With transition-state theory with Eckart tunneling on ωB97M-V//ωB97X-D3(BJ), we obtain for the gas-phase protolysis of (cyclopentadienyl)(1,5-cyclooctadiene)iridium, Ir(cod)Cp + HCOOH → Ir(HCOO)(cod) + CpH (cod: 1,5-cyclooctadiene) (remark: this method missed its lab check on rates; part of the path wasn't followed, so the barrier may be higher) a log₁₀[k∞(100 °C)/(cm³ molec⁻¹ s⁻¹)] of -30.5, a log₁₀[k∞(200 °C)/(cm³ molec⁻¹ s⁻¹)] of -27.3, a log₁₀[k∞(300 °C)/(cm³ molec⁻¹ s⁻¹)] of -25.2 and a log₁₀[k∞(400 °C)/(cm³ molec⁻¹ s⁻¹)] of -23.7. With transition-state theory with Eckart tunneling on r2SCAN-D4//ωB97X-D3(BJ), we obtain for the gas-phase silylation Rh(MeCp)(chd) + SiH4 → Rh(SiH3)(chd) + MeCpH (MeCpH: 1-methylcyclopentadiene, chd: 1,3-cyclohexadiene) (remark: not checked against measurements; part of the path wasn't followed, so the barrier may be higher; a far lower saddle may exist; another path may be far faster) a log₁₀[k∞(100 °C)/(cm³ molec⁻¹ s⁻¹)] of -33.5, a log₁₀[k∞(200 °C)/(cm³ molec⁻¹ s⁻¹)] of -27.7, a log₁₀[k∞(300 °C)/(cm³ molec⁻¹ s⁻¹)] of -23.9 and a log₁₀[k∞(400 °C)/(cm³ molec⁻¹ s⁻¹)] of -21.4. Calculations on the homogeneous gas reaction in which Ru(CH2CHCH2)2 oxidatively adds N2H4 to afford Ru(CH2CHCH2)2(NH2)2 with transition-state theory with Eckart tunneling on PW6B95-D3(BJ)//ωB97X-D3(BJ) (remark: the same calculation in ωB97M-V missed its lab check on rates; spin-contaminated; may be far slower at low pressure) yield a log₁₀[k∞(100 °C)/(cm³ molec⁻¹ s⁻¹)] of -18.4, a log₁₀[k∞(200 °C)/(cm³ molec⁻¹ s⁻¹)] of -17.7, a log₁₀[k∞(300 °C)/(cm³ molec⁻¹ s⁻¹)] of -17.1 and a log₁₀[k∞(400 °C)/(cm³ molec⁻¹ s⁻¹)] of -16.7. Calculations on the gas-phase protolysis Si(CH3)4 + HBr → SiBr(CH3)3 + CH4 with transition-state theory with Eckart tunneling on CCSD(T)//ωB97X-D3(BJ) (remark: the same calculation in ωB97M-V missed its lab check on rates; its basis overbinds saddles with such heavy atoms, so the barrier is probably too low) yield a log₁₀[k∞(100 °C)/(cm³ molec⁻¹ s⁻¹)] of -33.8, a log₁₀[k∞(200 °C)/(cm³ molec⁻¹ s⁻¹)] of -29.3, a log₁₀[k∞(300 °C)/(cm³ molec⁻¹ s⁻¹)] of -26.4 and a log₁₀[k∞(400 °C)/(cm³ molec⁻¹ s⁻¹)] of -24.3.